Computed values

[r²SCAN+rVV10] Ba3Bi4Ca2 (C2/m, no. 12): first-neighbor distance r(Bi–Bi) = 3.05 Å, Ca–Bi nearest-neighbor distance = 3.10 Å, Ba–Bi nearest-neighbor distance = 3.49 Å
[r2SCAN] AlCu2S4Zn (I-42m, no. 121): Al–S nearest-neighbor distance = 2.27 Å, Cu–S nearest-neighbor distance = 2.28 Å, Zn–S nearest-neighbor distance = 2.33 Å
[r²SCAN+rVV10] Br5Ca4Sb (C2/m, no. 12): Ca–Br nearest-neighbor distance = 2.90 Å, Ca–Sb nearest-neighbor distance = 3.02 Å
[r²SCAN+rVV10] Br6Ga2Sr (R3, no. 146): first-neighbor distance r(Ga–Ga) = 2.38 Å, Ga–Br nearest-neighbor distance = 2.39 Å, Sr–Br nearest-neighbor distance = 3.09 Å
[r²SCAN+rVV10] I8InK3Tl4 (R-3m, no. 166): In–I nearest-neighbor distance = 3.47 Å, K–I nearest-neighbor distance = 3.48 Å, Tl–I nearest-neighbor distance = 3.49 Å
[r²SCAN+rVV10] Rb3Ho2ErTe6 (C2/m): Er–Te nearest-neighbor distance = 3.07 Å, Ho–Te nearest-neighbor distance = 3.08 Å, Rb–Te nearest-neighbor distance = 3.60 Å
[r2SCAN] AuInZr2 (I4/mmm, no. 139): Zr–Au nearest-neighbor distance = 3.07 Å, Zr–In nearest-neighbor distance = 3.07 Å
[r²SCAN+U] Cl6LiMnPb (P-31c, no. 163): Mn–Cl nearest-neighbor distance = 2.43 Å, Li–Cl nearest-neighbor distance = 2.54 Å, Pb–Cl nearest-neighbor distance = 2.86 Å
[r2SCAN] Ba2InNpO6 (Fm-3m, no. 225): Np–O nearest-neighbor distance = 2.13 Å, In–O nearest-neighbor distance = 2.16 Å, Ba–O nearest-neighbor distance = 3.03 Å
[r2SCAN] IrLa2Zn5 (Cmcm, no. 63): first-neighbor distance r(Zn–Zn) = 2.50 Å, Ir–Zn nearest-neighbor distance = 2.55 Å, La–Ir nearest-neighbor distance = 3.04 Å
[r²SCAN+U+rVV10] K2MnInBr6 (P-1): Mn–Br nearest-neighbor distance = 2.54 Å, In–Br nearest-neighbor distance = 2.67 Å, K–Br nearest-neighbor distance = 3.14 Å
[r²SCAN+rVV10] C9H9ClO (Fdd2): C–H nearest-neighbor distance = 1.08 Å, C–O nearest-neighbor distance = 1.23 Å, first-neighbor distance r(C–C) = 1.38 Å, C–Cl nearest-neighbor distance = 1.73 Å
[r2SCAN] Ag2O4S (Fd-3m, no. 227): S–O nearest-neighbor distance = 1.49 Å, Ag–O nearest-neighbor distance = 2.50 Å
[r2SCAN] Cr3V2 (I4/mmm, no. 139): first-neighbor distance r(Cr–Cr) = 2.52 Å, V–Cr nearest-neighbor distance = 2.53 Å
[r2SCAN] P4V6Zr (P-6m2, no. 187): V–P nearest-neighbor distance = 2.33 Å, Zr–P nearest-neighbor distance = 2.81 Å
[r2SCAN] Ga16Pt3Y4 (P4/mmm, no. 123): Pt–Ga nearest-neighbor distance = 2.54 Å, first-neighbor distance r(Ga–Ga) = 2.57 Å, Y–Ga nearest-neighbor distance = 2.98 Å